First-principles data

At the GGA-PBE level, HfTaSe4 in C2/m (remark: doubtful: it includes the strain energy of another functional's geometry) shows a formation energy of -1.08 eV/atom. According to GGA-PBE, PdNi in P-3m1 (remark: doubtful: it includes the strain energy of another functional's geometry) has a formation energy of 0.10 eV/atom. At the SevenNet-l3i5 (machine-learned potential) level, RuPt2Ni3Si3 in Amm2 shows a formation energy of -0.65 eV/atom. At the MACE-MPA-0 (machine-learned potential) level, BiSbTe3 in P2/m (remark: doubtful: it includes the strain energy of another functional's geometry) shows a formation energy of -0.21 eV/atom. According to PBE+D3(BJ), LaGaSe3 in Pm-3m (remark: doubtful: it includes the strain energy of another functional's geometry) has a formation energy of -0.92 eV/atom. At the PBE+D3(BJ) level, In4TeSeS2 in P3m1 shows a formation energy of -0.45 eV/atom. According to GGA-PBE, CoFeF4 in Cmmm has a formation energy of -1.80 eV/atom. At the GGA-PBE level, Ni6MnO8 in R-3m (remark: doubtful) shows a formation energy of -0.75 eV/atom.